According to r2SCAN+rVV10, triclinic C30H34 in P-1 has a mean Bader charge (C) of -0.02 e and a mean Bader charge (H) of 0.02 e.

At the r2SCAN+rVV10 level, tetragonal LaKSe4 in P4/nbm shows a mean Bader charge (K) of 0.81 e, a mean Bader charge (La) of 1.81 e and a mean Bader charge (Se) of -0.66 e.

According to r2SCAN+rVV10, orthorhombic AsTe2 in Pnma has a mean Bader charge (As) of 0.09 e and a mean Bader charge (Te) of -0.05 e.

According to r2SCAN, monoclinic Au3Ag2Ca2 in C2/m has a mean Bader charge (Ca) of 1.44 e, a mean Bader charge (Ag) of -0.29 e and a mean Bader charge (Au) of -0.77 e.

According to r2SCAN, monoclinic Zn3Mn4Sc2C3 in C2/c has a mean Bader charge (Sc) of 1.63 e, a mean Bader charge (Mn) of 0.72 e, a mean Bader charge (Zn) of -0.52 e and a mean Bader charge (C) of -1.53 e.

According to r2SCAN+rVV10, tetragonal LiCsBr2 in P4/nmm has a mean Bader charge (Cs) of 0.84 e, a mean Bader charge (Li) of 0.90 e and a mean Bader charge (Br) of -0.87 e.

According to r2SCAN, orthorhombic Ga4PtIrY2 in Amm2 has a mean Bader charge (Y) of 1.73 e, a mean Bader charge (Ir) of -1.71 e, a mean Bader charge (Pt) of -1.67 e and a mean Bader charge (Ga) of -0.02 e.

According to r2SCAN, tetragonal Ni2UGe2 in I4/mmm has a mean Bader charge (U) of 1.59 e, a mean Bader charge (Ni) of -0.37 e and a mean Bader charge (Ge) of -0.43 e.

At the r2SCAN level, monoclinic SnCuY2 in P2_1/m shows a mean Bader charge (Y) of 1.53 e, a mean Bader charge (Cu) of -1.29 e and a mean Bader charge (Sn) of -1.76 e.

At the r2SCAN+rVV10 level, monoclinic Ga2Te5 in C2/m shows a mean Bader charge (Ga) of 0.68 e and a mean Bader charge (Te) of -0.27 e.

At the r2SCAN+rVV10 level, FrSnSbTe3 in P21/m shows a mean Bader charge (Fr) of 0.77 e, a mean Bader charge (Sn) of 0.50 e, a mean Bader charge (Sb) of 0.71 e and a mean Bader charge (Te) of -0.66 e.

At the r2SCAN+rVV10 level, monoclinic SnAgAsTe3 in P2_1/m shows a mean Bader charge (Ag) of 0.10 e, a mean Bader charge (Sn) of 0.69 e, a mean Bader charge (As) of 0.17 e and a mean Bader charge (Te) of -0.32 e.

At the r2SCAN level, hexagonal IrNiNb in P6_3/mmc shows a mean Bader charge (Nb) of 1.48 e, a mean Bader charge (Ni) of -0.40 e and a mean Bader charge (Ir) of -1.08 e.

At the r2SCAN level, primitive tetragonal Rh4DyB4 shows a mean Bader charge (Dy) of 1.76 e, a mean Bader charge (Rh) of -0.33 e and a mean Bader charge (B) of -0.11 e.

At the r2SCAN level, cubic Sn4Rh4Sr3 in I-43m shows a mean Bader charge (Sr) of 1.37 e, a mean Bader charge (Rh) of -0.91 e and a mean Bader charge (Sn) of -0.12 e.

At the r2SCAN+rVV10 level, monoclinic C8H16FeN4Na2O4S2 in P2_1/c shows a mean Bader charge (Na) of 0.90 e, a mean Bader charge (Fe) of 0.94 e, a mean Bader charge (C) of 0.30 e, a mean Bader charge (O) of -1.32 e, a mean Bader charge (N) of -1.50 e and a mean Bader charge (H) of 0.22 e.